{"formula": "free-standing HfO2 slab (parent phase: polar orthorhombic Pca21, orientation: (101), cation layers: 8)", "case": "c-axis polarization, per 36 Å² cell: 1 extra Cl⁻ on the positive side, 1 extra H⁺ on the negative side", "xc": "r2SCAN+rVV10", "remark": "not checked against measurements", "mean cation Bader charge in cation layer 1 (counted from the polarization's positive face) [e]": 2.59, "mean cation Bader charge in cation layer 2 (counted from the polarization's positive face) [e]": 2.65, "mean cation Bader charge in cation layer 3 (counted from the polarization's positive face) [e]": 2.66, "mean cation Bader charge in cation layer 4 (counted from the polarization's positive face) [e]": 2.66, "mean cation Bader charge in cation layer 5 (counted from the polarization's positive face) [e]": 2.66, "mean cation Bader charge in cation layer 6 (counted from the polarization's positive face) [e]": 2.66}
{"formula": "amorphous SiO2 with 4.1 × 10¹⁴ Si-CH3 groups/cm²", "case": "etch step (*O)2Si(CH3)2 + HF(g) + H2O(g) → (*O)2SiF(CH3) + CH4(g) + H2O(g) (HF replacing CH3, with H2O as the proton's relay), fourfold-coordinated Si, initially 1.64/1.65 Å from its O neighbors and 1.84/1.85 Å from its C neighbors, 1.85 Å bond dissociates, 1.45 nm² simulation cell", "xc": "transition-state theory on HSE06-D3(BJ)//r2SCAN+rVV10 with a ωB97M-V cluster correction", "remark": "r2SCAN+rVV10 missed its lab check on barriers; may include the release of crowding strain; one patch of a glass that a learned potential made; one site of one small amorphous model", "log10 of the rate constant of crossing the barrier in s⁻¹ (from the adsorbed state, 25 °C)": -25.2, "log10 of the rate constant of crossing the barrier in s⁻¹ (from the adsorbed state, 250 °C)": -9.9, "log10 of the rate constant of crossing the barrier in s⁻¹ (from the adsorbed state, 600 °C)": -1.9}
{"formula": "monoclinic Hf0.5Zr0.5O2, space group P21/c, doped with iron (18.8% of cation sites) and containing 4.69% compensating oxygen vacancies", "case": "fully relaxed, single Hf13Zr13Fe6O61 SQS", "xc": "r2SCAN+rVV10", "remark": "an electronic state is unsure", "mean static permittivity (at fixed strain)": 18.9, "lowest principal static permittivity (at fixed strain)": 16.5, "middle principal static permittivity (at fixed strain)": 20.0, "highest principal static permittivity (at fixed strain)": 20.3}
{"formula": "bare (0001) face of ruthenium", "case": "reaction [C6H15O3Si]* + Ru(dmbd)(CO)3 → [C6H15O3Si]Ru(dmbd)(CO)2* + CO (Ru(dmbd)(CO)3 = tricarbonyl(2,3-dimethylbutadiene)ruthenium) at a full inhibitor layer of trimethoxy(propyl)silane (bound by Si(nPr)(OMe)3 → SiC6H15O3* + ½ H2; 1.9 per nm²), 1.57 nm² slab cell, gas phase at 10 Pa", "xc": "transition-state theory on r2SCAN+rVV10", "remark": "not checked against measurements; with estimated vibrations", "log10 of the net rate per site in s⁻¹, ignoring competing reactions (150 °C)": -17.8, "log10 of the net rate per site in s⁻¹, ignoring competing reactions (250 °C)": -15.0, "log10 of the net rate per site in s⁻¹, ignoring competing reactions (350 °C)": -13.0}
{"formula": "Si(111) with one H on each top Si atom", "case": "etch step (*Si)SiH(OH)2 + HF(g) + H2O(g) → *SiH + H2O(g) + SiHF(OH)2(g) (HF breaking the last Si-Si back bond, with H2O as the proton's relay), 1.15 nm² supercell", "xc": "RPBE//r2SCAN+rVV10", "remark": "not checked against measurements", "co-adsorption energy of both molecules before reaction (negative if bound) [eV]": -0.58, "reaction energy (from the separated reactants to the separated products) [eV]": -1.53, "reaction energy (from the separated reactants to the adsorbed products, before desorption) [eV]": -1.44, "desorption energy of both gaseous products [eV]": -0.10}
{"formula": "amorphous HfO2 capacitor with TiN(001) electrodes and 5.2 excess O atoms per nm²", "case": "O atom (bonded to 1 H at 0.97 Å, 1 Ti at 2.20 Å and 2 Hf at 2.33 to 2.35 Å; bonded to the added H; 2.1 Å into the amorphous HfO2 from the electrode's outer plane) at H on O's site (2.6 Å into the amorphous HfO2 from the electrode's outer plane) in a stack", "xc": "LAK ΔSCF on r2SCAN geometries", "remark": "atoms' shifts narrowly missed their lab check; one small model of the interface; the stack has a lower, rebuilt form; atoms move off their sites", "core-level O 1s binding-energy shift (relative to the same atom without the defect) [eV]": 2.36}
{"formula": "amorphous In-Ga-O with In:Ga = 1:1", "case": "Ga atom (bonded to 4 O; to 5 O without the defect; 2.48 Å from the defect) at interstitial H (charge -1; as a hydroxyl; nearest metals Ga at 2.4 Å, Ga at 2.5 Å, In at 2.7 Å, In at 2.7 Å and Ga at 2.7 Å)", "xc": "LAK on r2SCAN geometries", "remark": "such values missed their lab check; a learned potential made the glass; metals trap two of the electrons, and in HSE06 such forms are almost never as stable as charge +1; includes a lasting rearrangement of the glass", "quadrupole coupling C_Q of ⁷¹Ga [MHz]": 18.3}
{"formula": "4H-SiC", "case": "W interstitial defect, overall spin moment 0 μB when the defect charge is +4, 1 μB when it is +3", "xc": "DFT (r2SCAN)", "remark": "an unsure charge correction; one charge would lose its carrier to a band; such energies were too low in their lab check", "vertical emission energy if radiative (electron capture at charge +4) [eV]": 2.31, "vertical photoionization energy (hole release from charge +4) [eV]": 0.30}
{"formula": "amorphous InGaZnO4", "case": "Ga atom (with a share of the trapped electrons; neighbours O at 1.86, 1.87 and 1.99 Å; nearest metal Zn at 2.34 Å; 3.66 Å from the defect) at interstitial H (charge -1; as a hydroxyl; nearest metals Zn at 2.4 Å, Zn at 2.5 Å, Zn at 2.6 Å, In at 2.6 Å and Ga at 2.8 Å)", "xc": "LAK on r2SCAN geometries", "remark": "such values missed their lab check; a learned potential made the glass; it may ionize in a larger cell; metals trap two of the electrons, and in HSE06 such forms are almost never as stable as charge +1", "quadrupole coupling C_Q of ⁷¹Ga [MHz]": 27.0, "field-gradient asymmetry η": 0.48}
{"formula": "H interstitial in amorphous In-Ga-Zn-O (In:Ga:Zn = 4:1:1)", "case": "mean over 10 sites with 1 In + 1 Zn around the site, Fermi level at the conduction band minimum, against ½H2", "xc": "hybrid DFT (HSE06)", "remark": "a learned potential made the glass; not checked against measurements", "formation energy (charge -1, counting only the hydride at -1) [eV]": 1.32}
{"formula": "peroxide defect formed by hole self-trapping (charge state +2) in amorphous In-Ga-Zn-O (In:Ga:Zn = 2:3:1)", "case": "on atoms within a few Å of an O site at the top of the valence band, originally bonded to Ga at 1.86 Å, Zn at 1.88 Å, In at 2.06 Å, Fermi level at the conduction band minimum, against the perfect film", "xc": "HISS", "remark": "a learned potential made the glass; not checked against measurements, and a related check on crystals missed; one site in one model; includes a lasting rearrangement of the glass", "formation energy (charge +2) [eV]": 4.73}
{"formula": "lithium–scandium neutral-atom pair in isolation", "case": "lowest-energy state found, with respect to the isolated atoms", "xc": "scalar-relativistic CCSD(T)", "remark": "not checked against measurements", "interaction energy (2.2 Å apart) [eV]": 0.366, "interaction energy (2.4 Å apart) [eV]": 0.153}
{"formula": "N1 Nb1", "sg": "P-6m2", "case": "Cu at the Nb position, rich limits from the elemental reference phases or the onset of spontaneous vacancy formation, neglecting secondary compound phases", "xc": "optB86b-vdW on r2SCAN geometries", "remark": "not checked against measurements", "solution energy (Nb-rich, Cu from bulk Cu) [eV]": 3.98, "solution energy (N-rich, Cu from bulk Cu) [eV]": 1.31}
{"formula": "a-Si3N4 with 4.3 NH2/nm² and 4.3 NH/nm²", "case": "inhibitor layer of (3-aminopropyl)triethoxysilane (bound by APTES → SiC9H22NO3* + H*, opening a bond of the surface), 0.9 molecules per nm² in a 1.16 nm² surface cell", "xc": "r2SCAN+rVV10", "remark": "one patch of a glass that a learned potential made; sensitive to the site; the slab has a lower form; this layer may not form", "highest occupied level of the slab (relative to vacuum) [eV]": -4.24, "lowest unoccupied level of the slab (relative to vacuum) [eV]": -0.66}
{"formula": "the reaction SiHI3* → SiI3* + H* on Cu(111)", "xc": "optB88-vdW//rev-vdW-DF2", "remark": "the same calculation in rev-vdW-DF2 missed its lab check; it probably has a faster way to split; no saddle was found on the path; further bonds break past the saddle", "energy of the proposed path's top above the adsorbed reactant [eV]": 0.19, "energy of the proposed path's top relative to the gas-phase reactant [eV]": -0.74}
{"formula": "Sn-doped 3C-SiC (F-43m) with 3.12% of the C sites substituted (1.5×10²¹ cm⁻³)", "case": "periodically repeated neutral dopants, lattice constants fixed at the undoped r2SCAN values, no SOC", "xc": "HSE06 on r2SCAN geometries", "remark": "not checked against measurements; the valence band edge is ill-defined", "calculated mean energy of the second-lowest impurity band in the gap (above the valence band edge) [eV]": 0.95, "calculated bottom of the second-lowest impurity band in the gap (above the valence band edge) [eV]": 0.76, "calculated top of the second-lowest impurity band in the gap (above the valence band edge) [eV]": 1.08, "filling of the second-lowest impurity band in the gap [%]": 100, "share on Sn of the second-lowest impurity band in the gap [%]": 32, "share on Sn's neighbors of the second-lowest impurity band in the gap [%]": 20}
{"formula": "TiO2 with an amorphous structure", "case": "one H2O molecule, at the bottleneck of one simulation cell, centered 2.04 Å from the nearest atom of the unperturbed glass, shortest guest–host contact H···O 1.59 Å", "xc": "PBE0-D3(BJ) on r2SCAN+rVV10 geometries", "remark": "not checked against measurements; a learned potential made the glass; for the intact gas, which may also react with the glass; the gas only turns or shifts at the saddle; a lower path may be missing", "barrier to permeation (highest point of the easiest path through the glass, relative to the free gas) [eV]": 1.59, "barrier to diffusion (highest point of the easiest path through the glass, relative to the lowest site) [eV]": 2.11}
{"formula": "gas-phase dissociation Ru(Me-amd) → Ru + Me-amd", "case": "Me-amd: N,N'-dimethylacetamidinato", "xc": "r2SCAN-D4//ωB97X-D3(BJ)", "remark": "not checked against measurements; a ground state's spin is unsure; an atom's spin-orbit lowering may be too small", "bond dissociation energy at 0 K [eV]": 2.70}
{"formula": "the gas-phase dissociative ionization e⁻ + Si(CF3)Cl2 → SiCl2 + CF3⁺ + 2 e⁻", "xc": "CCSD(T)//ωB97X-D3(BJ)", "remark": "not checked against measurements", "thermochemical threshold energy at 0 K [eV]": 10.73}
{"formula": "bare (110) face of tungsten", "case": "reaction Mo(cht)(CO)3 → C10H7MoO3* + H* (by C-H scission; Mo(cht)(CO)3 = tricarbonyl(cycloheptatriene)molybdenum) at a full inhibitor layer of trimethoxy(propyl)silane (bound by Si(nPr)(OMe)3 → SiC5H13O2* + CH2O* + ½ H2; 2.0 per nm²), less one molecule per cell,, surface cell area 1.48 nm²", "xc": "r2SCAN+rVV10", "remark": "the reference layer relaxed to a lower form", "Bader charge of the reacting W atom at the transition state [e]": 0.25, "Bader charge of the reacting C atom at the transition state [e]": -0.43, "Bader charge of the reacting H atom at the transition state [e]": -0.17}
{"formula": "Ni(CH3NC(CH3)NCH2)(Me-amd) adsorbed on Al/Ni-terminated NiAl(110)", "case": "Me-amd: N,N'-dimethylacetamidinate", "xc": "RPBE//rev-vdW-DF2", "remark": "the same calculation in rev-vdW-DF2 missed its lab check", "formation energy (against Ni(s), CH4(g), NH3(g) and H2(g)) [eV]": 12.17}
{"formula": "tetragonal rutile SnO2", "case": "Ga at the Sn position, direction-averaged, q = -1, n_def = 1e20 cm⁻³, carrier-phonon scattering not included", "xc": "r2SCAN + T-matrix and Boltzmann transport", "remark": "this method missed its lab check on dopants that give free carriers", "lattice thermal conductivity at 300 K (with only the defect's mass change) [W/(m K)]": 44.0}
{"formula": "O interstitial in amorphous In-Ga-Zn-O (In:Ga:Zn = 1:1:2)", "case": "O_a–O_b peroxo species when q = 0, r(O_a–Ga) = 1.97, 2.05 Å, r(O_b–Ga) = 1.92 Å, r(O_b–Zn) = 1.95 Å", "xc": "hybrid DFT (HSE06)", "remark": "a learned potential made the glass; not checked against measurements, and a related check on crystals missed; a single hole may be bound too weakly; one site in one model; includes a lasting rearrangement of the glass", "effective correlation energy U [eV]": -0.86}
{"formula": "an O vacancy holding two H in amorphous In-Zn oxide (In:Zn = 5:1)", "xc": "DD-PBE0", "remark": "a learned potential made the glass; not checked against measurements; a larger cell would probably lower r2SCAN's barrier at some sites", "standard deviation over sites of the lowest single-hop barrier (charge 0, from two H on metals to one H on metal and a hydroxyl) [eV]": 0.22}
{"formula": "gaseous PCl2(NiPr2)", "xc": "PBE0-D3(BJ)", "dipole moment [D]": 3.71, "HOMO energy [eV]": -7.17, "calculated HOMO-LUMO gap [eV]": 6.42, "zero-point energy [kJ/mol]": 524.0, "standard entropy at 298 K [J/(mol K)]": 475, "harmonic wavenumber of the strongest infrared band [cm-1]": 536}
{"formula": "surface step Mo(C2H5)I3* + H* → MoI3* + C2H6* on the (110) face of molybdenum", "xc": "harmonic transition-state theory on r2SCAN+rVV10//rev-vdW-DF2", "remark": "the same calculation in rev-vdW-DF2 missed its lab check on barriers; a bond is so stretched that an adsorbate may be little more than its pieces; further bonds break past the saddle", "log10 of the backward rate constant in s⁻¹ (300 °C, per site at unit coverages)": 7.0}
{"formula": "a (100) superlattice of rutile TiO2 and HfO2", "case": "1 and 3 cation planes in turn, stress-free, space group P2, the ideal rutile cell's axes, single domain at 0 K and fixed strain", "xc": "DFT (LDA)", "remark": "the same calculation in r2SCAN+rVV10 missed its lab check; undoped rutile TiO2 comes out much too soft", "mean static permittivity": 28.8, "static permittivity normal to the layers": 29.1, "static permittivity along a": 29.1, "static permittivity along b": 30.2, "static permittivity along c": 27.0}
{"formula": "w-Al0.67Sc0.33N(0001) capacitor (Pt(111) electrodes, shorted, V = 0)", "case": "8 cation planes thick, ordered alloy with zigzag chains of the rarer cation, fcc Pt strained to fit the film, single domain, with 1 N added for each outermost cation at its top interface, polarized toward the top interface, at the interface that the polarization points toward", "xc": "r2SCAN+rVV10", "remark": "not checked against measurements", "areal density of N-N bonds [per nm²]": 3.6, "shortest length of N-N bonds [Å]": 1.25, "mean length of N-N bonds [Å]": 1.25}
{"formula": "Si:ZrO2 in the monoclinic P21/c structure at 12.5% cation substitution, the dopants filling consecutive adjacent cation planes normal to the polar phase's c axis", "case": "Zr28Si4O64 periodic cell, no epitaxial constraint, relaxed lattice", "xc": "r2SCAN+rVV10", "remark": "not checked against measurements; the monoclinic phase is strongly distorted", "mean optical permittivity": 4.69}
{"formula": "gas-phase dissociation Ga(CH2SiMe3)Cl2 → Ga(CH2SiMe3)Cl + Cl", "xc": "PBE0-D3(BJ)//ωB97X-D3(BJ)", "remark": "not checked against measurements", "bond dissociation energy at 0 K [eV]": 4.31}
{"formula": "gas-phase reaction AuMe3(N2) → AuMe3 + N2", "xc": "ωB97M(2)//PBE0-D3(BJ)", "remark": "this method missed its lab check", "bond dissociation enthalpy at 298 K [kJ/mol]": 34.3}
{"formula": "one Sn atom on free-standing pristine monolayer 1H-MoTe2", "case": "where it lands, in a periodic sheet of 63 atoms", "xc": "HSE06+rVV10 on r2SCAN+rVV10 geometries", "highest filled level relative to the vacuum (on the atom's side) [eV]": -4.74, "lowest empty level relative to the vacuum (on the atom's side) [eV]": -3.77}